{"compound": "rearranged form of fluorinated β-Ga2O3(010), with terminal F and bridging F, after replacing 4.4 O per nm² by 2 F each", "system": "removal of one surface atom as GaF3(g), 1.37 nm² supercell", "method": "HSE06//r2SCAN+rVV10", "remark": "not checked against measurements; a rebuilt layer, which a real surface needn't reach; an upper bound", "removal energy (at the easiest site found, with any ligands taken from the surface) [eV]": 3.08}
{"compound": "Ni(100) slab, initially bare, with S surface coverage of 8.3 atoms per square nanometre", "system": "removal of one surface atom as Ni(g), 0.96 nm² supercell", "method": "RPBE//r2SCAN+rVV10", "remark": "not checked against measurements; an upper bound; its electronic state is in doubt", "removal energy (at the easiest site found, with any ligands taken from the surface) [eV]": 5.20}
{"compound": "H-terminated Si(110) (one H per top Si atom) with 4.8 H per nm² additionally adsorbed", "system": "removal of one surface atom as SiH2(g), 1.25 nm² supercell", "method": "RPBE//r2SCAN+rVV10", "remark": "not checked against measurements; a rebuilt layer, which a real surface needn't reach; an upper bound", "removal energy (at the easiest site found, with any ligands taken from the surface) [eV]": 2.19}
{"compound": "initially bare Al(100), after adsorbing 9.4 Cl per nm²", "system": "removal of one surface atom as AlCl2(g), 1.27 nm² cell", "method": "rev-vdW-DF2//r2SCAN+rVV10", "remark": "not checked against measurements; a rebuilt layer, which a real surface needn't reach; an upper bound", "removal energy (at the easiest site found, with any ligands taken from the surface) [eV]": 2.31}
{"compound": "MoS2 nanosheet one layer thick, carrying 8.6 H adatoms per square nanometre", "system": "removal of one surface atom as H2S(g), 1.40 nm² supercell", "method": "r2SCAN+rVV10", "remark": "not checked against measurements; a rebuilt layer, which a real surface needn't reach; an upper bound", "removal energy (at the easiest site found, with any ligands taken from the surface) [eV]": -0.40}
{"compound": "4H-SiC(0001), with one H on each top Si atom, after adsorbing 8.1 H per nm²", "system": "removal of one surface atom as SiH4(g), 0.98 nm² supercell", "method": "r2SCAN+rVV10", "remark": "not checked against measurements; a rebuilt layer, which a real surface needn't reach; an upper bound; on the hexagonally stacked one of this polytype's two terraces", "removal energy (at the easiest site found, with any ligands taken from the surface) [eV]": 2.58}
{"compound": "fluorinated (0001) face of wurtzite-structure ZnO bearing 5.6 fluorine bridges per square nanometer, plus 2 fluorine atoms in place of each of 3.7 oxygen atoms per square nanometer", "system": "removal of one surface atom as ZnF2(g), 1.08 nm² supercell", "method": "r2SCAN+rVV10", "remark": "not checked against measurements; an upper bound; the polar slab has an unscreened field", "removal energy (at the easiest site found, with any ligands taken from the surface) [eV]": 3.90}
{"compound": "HCl-treated amorphous Al2O3 (bare before treatment, 2.7 HCl/nm² adsorbed)", "system": "removal of one surface atom as H2O(g), 1.11 nm² supercell", "method": "RPBE//r2SCAN+rVV10", "remark": "not checked against measurements; a rebuilt layer, which a real surface needn't reach; an upper bound; one patch of a glass that a learned potential made", "removal energy (at the easiest site found, with any ligands taken from the surface) [eV]": 1.40}
{"compound": "Mo(110) slab, initially bare, with F surface coverage of 21.5 atoms per square nanometre", "system": "removal of one surface atom as MoF6(g), 0.84 nm² supercell", "method": "rev-vdW-DF2//r2SCAN+rVV10", "remark": "not checked against measurements; a rebuilt layer, which a real surface needn't reach; an upper bound", "removal energy (at the easiest site found, with any ligands taken from the surface) [eV]": 0.47}
{"compound": "Si0.5Ge0.5(100)-2×1 with one H per dimer atom, post-adsorption of 3.3 HCl/nm²", "system": "removal of one surface atom as SiCl3(g), 1.23 nm² supercell", "method": "r2SCAN+rVV10", "remark": "not checked against measurements; a rebuilt layer, which a real surface needn't reach; an upper bound; one random arrangement of the alloy", "removal energy (at the easiest site found, with any ligands taken from the surface) [eV]": 2.96}
{"compound": "Cu(100) slab, initially bare, with I surface coverage of 7.9 atoms per square nanometre", "system": "removal of one surface atom as CuI(g), 1.01 nm² supercell", "method": "rev-vdW-DF2//r2SCAN+rVV10", "remark": "not checked against measurements; a rebuilt layer, which a real surface needn't reach; an upper bound", "removal energy (at the easiest site found, with any ligands taken from the surface) [eV]": 2.55}
{"compound": "RuAl(110) + 12.0 Cl/nm² (adsorbed on the bare surface)", "system": "removal of one surface atom as RuCl4(g), 1.00 nm² supercell", "method": "rev-vdW-DF2//r2SCAN+rVV10", "remark": "not checked against measurements; a rebuilt layer, which a real surface needn't reach; an upper bound; r2SCAN+rVV10's magnetism here may be an artefact", "removal energy (at the easiest site found, with any ligands taken from the surface) [eV]": 5.63}
{"compound": "NiAl(110) + 17.3 F/nm² (adsorbed on the bare surface)", "system": "removal of one surface atom as NiF2(g), 0.92 nm² supercell", "method": "rev-vdW-DF2//r2SCAN+rVV10", "remark": "not checked against measurements; a rebuilt layer, which a real surface needn't reach; an upper bound", "removal energy (at the easiest site found, with any ligands taken from the surface) [eV]": 6.06}
{"compound": "restructured amorphous SiO2 surface bearing free OH groups following uptake of 2.8 HCl per nm²", "system": "removal of one surface atom as H2O(g), 1.45 nm² supercell", "method": "r2SCAN+rVV10", "remark": "not checked against measurements; a rebuilt layer, which a real surface needn't reach; an upper bound; one patch of a glass that a learned potential made", "removal energy (at the easiest site found, with any ligands taken from the surface) [eV]": 0.72}
{"compound": "F/Ge(100), coverage 15.6 F nm⁻², adsorbed on the clean p(2×2) buckled-dimer reconstruction", "system": "removal of one surface atom as GeF2(g), 1.28 nm² supercell", "method": "rev-vdW-DF2//r2SCAN+rVV10", "remark": "not checked against measurements; a rebuilt layer, which a real surface needn't reach; an upper bound", "removal energy (at the easiest site found, with any ligands taken from the surface) [eV]": 0.82}
{"compound": "initially bare (10-10)-oriented AlN after a surface uptake of 6.5 × 10¹⁴ HF/cm²", "system": "removal of one surface atom as AlF3(g), 0.93 nm² supercell", "method": "RPBE//r2SCAN+rVV10", "remark": "not checked against measurements; an upper bound", "removal energy (at the easiest site found, with any ligands taken from the surface) [eV]": 6.20}
{"compound": "initially bare (100)-oriented MgO after a surface uptake of 5.7 × 10¹⁴ HBr/cm²", "system": "removal of one surface atom as MgBr2(g), 1.41 nm² supercell", "method": "rev-vdW-DF2//r2SCAN+rVV10", "remark": "not checked against measurements; a rebuilt layer, which a real surface needn't reach; an upper bound", "removal energy (at the easiest site found, with any ligands taken from the surface) [eV]": 2.47}
{"compound": "HCl-treated amorphous InGaZnO4 (bare before treatment, 12.0 HCl/nm² adsorbed)", "system": "removal of one surface atom as GaCl3(g), 1.16 nm² supercell", "method": "r2SCAN+rVV10", "remark": "not checked against measurements; a rebuilt layer, which a real surface needn't reach; an upper bound; one patch of a glass that a learned potential made", "removal energy (at the easiest site found, with any ligands taken from the surface) [eV]": 3.83}
{"compound": "originally adsorbate-free (111) facet of bixbyite Y2O3 after an uptake of 3.1 HCl per nm²", "system": "removal of one surface atom as H2O(g), 1.94 nm² supercell", "method": "r2SCAN+rVV10", "remark": "not checked against measurements; a rebuilt layer, which a real surface needn't reach; an upper bound", "removal energy (at the easiest site found, with any ligands taken from the surface) [eV]": 2.04}
{"compound": "fluorinated rutile-phase TiO2(110) in a rearranged configuration with bridging and terminal fluorine, at an adsorbed HF loading of 7.0/nm²", "system": "removal of one surface atom as TiF4(g), 1.15 nm² supercell", "method": "r2SCAN+rVV10", "remark": "not checked against measurements; a rebuilt layer, which a real surface needn't reach; an upper bound; sensitive to the slab's thickness", "removal energy (at the easiest site found, with any ligands taken from the surface) [eV]": 1.52}
{"compound": "initially bare NiSi(010), in the setting Pnma, whose b is the shortest axis, after adsorbing 7.1 F per nm²", "system": "removal of one surface atom as NiF2(g), 1.13 nm² cell", "method": "RPBE//r2SCAN+rVV10", "remark": "not checked against measurements; a rebuilt layer, which a real surface needn't reach; an upper bound; the starting surface has a lower form", "removal energy (at the easiest site found, with any ligands taken from the surface) [eV]": 5.23}
{"compound": "originally bare rutile-type SnO2(110) slab with 2.3 O nm⁻² removed and 2 Cl added in place of each", "system": "removal of one surface atom as SnCl4(g), 1.29 nm² supercell", "method": "RPBE//r2SCAN+rVV10", "remark": "not checked against measurements; an upper bound; sensitive to the slab's thickness", "removal energy (at the easiest site found, with any ligands taken from the surface) [eV]": 4.58}
{"compound": "initially bare (10-10)-oriented GaN after a surface uptake of 3.0 × 10¹⁴ HF/cm²", "system": "removal of one surface atom as NH3(g), 0.99 nm² supercell", "method": "rev-vdW-DF2//r2SCAN+rVV10", "remark": "not checked against measurements; an upper bound", "removal energy (at the easiest site found, with any ligands taken from the surface) [eV]": 5.69}
{"compound": "Au(100) slab, initially bare, with Br surface coverage of 11.9 atoms per square nanometre", "system": "removal of one surface atom as AuBr2(g), 1.34 nm² supercell", "method": "RPBE//r2SCAN+rVV10", "remark": "not checked against measurements; a rebuilt layer, which a real surface needn't reach; an upper bound", "removal energy (at the easiest site found, with any ligands taken from the surface) [eV]": 0.56}